AlN(0001) surface with three F atoms per four surface Al atoms, surface Al atom (bonded to 3 N, and to C of the adsorbate; 1.9 Å below the adsorbate-free surface's top heavy atom) beside intact adsorbed SiMe3(NMe2), areal coverage of 1.00 per square nanometer by PBEsol ΔSCF on r2SCAN+rVV10 geometries (remark: its lab check passed, but had no case like this; the slab has an unscreened polarization field; the slab's own field lowers the top's lines by roughly 0.55 eV against the substrate's; a bond of the surface opens) => ΔBE(Al 2p3/2) vs. the substrate peak 0.28 eV
pristine RuAl(110), surface Al atom (bonded to 6 Ru and 3 Al, and to Ru of the adsorbate; 0.1 Å below the adsorbate-free surface's top heavy atom; one of 2 alike) beside intact adsorbed (2,4-dimethylpentadienyl)(ethylcyclopentadienyl)ruthenium, areal coverage of 1.00 per square nanometer by PBEsol ΔSCF on r2SCAN+rVV10 geometries (remark: its lab check passed, but had no case like this; partly dissociated, with a bond stretched by over 18%) => ΔBE(Al 2p3/2) vs. the substrate peak 0.15 eV
clean α-Al₂O₃(0001) surface, Al atom (bonded to C and 2 Cl, and to 3 O of the surface) of intact adsorbed AlMeCl2, areal coverage of 0.73 per square nanometer by HSE06 ΔSCF on r2SCAN+rVV10 geometries (remark: its lab check passed, but had no case like this) => ΔBE(Al 2p3/2) vs. the substrate peak 1.70 eV